DFT results

interstitially incorporated O$_2$ molecule in amorphous-phase InGaZnO$_4$, at a site beside a void where it rests at charge 0 as a triplet O2 molecule, with O bonded to no metal, and O bonded to no metal; HISS (remark: a learned potential made the glass; not checked against measurements, and a related check on crystals missed; one site in one model; includes a lasting rearrangement of the glass); effective correlation energy U 0.06 eV